At the r²SCAN level, η-MgZn₂(10-10) surface (terminated by a half-occupied layer of Zn, with 2 Zn and Mg₂Zn beneath) shows a work function of 4.25 eV.

According to r²SCAN, a single silver impurity atom in fct FePt (remark: it replaces Fe) has a dissolution enthalpy under solute-saturated conditions of 0.59 eV and a solute-induced volume change of 5.1 Å³ per solute atom.

According to r²SCAN, a (20-1) slab of iron silicide (Fe₃Si₄) [#12] (Si-terminated, with Si and Fe beneath) has a local magnetic moment of the topmost Fe atoms of 2.51 μB.

At the r²SCAN level, a (100) slab of titanium cobalt boride (Ti₃Co₅B₂) [#127] (B-terminated, with Co beneath) shows a work function of 4.75 eV.

At the r²SCAN level, a (110) slab of scandium zirconium nitride (ScZr₃N) [#221] (terminated by a half-occupied layer of Zr, with ScZrN beneath) shows a work function of 3.31 eV.

According to r2SCAN with HSE06 band edges, a fluorine-on-oxygen substitution in AgAlGe₂O₆ [#15] (Wyck. 8f, x/a = 0.12, y/b = 0.11, z/c = 0.69) has a (-/+) charge transition level above the VBM of 2.31 eV and a (-/+) charge transition level below the CBM of 0.93 eV.

At the r2SCAN+rVV10 level, a self-trapped hole in C6H12O2 [P-1] shows a polaron binding energy of 0.48 eV, a level energy relative to the VBM (E − E_VBM) of 1.11 eV, a lattice deformation energy of 0.63 eV and a hopping barrier of 0.22 eV.

According to r2SCAN+rVV10, LaIrSi-type BaPtAs(100) surface (Pt-terminated, with Ba beneath) has a work function of 2.92 eV.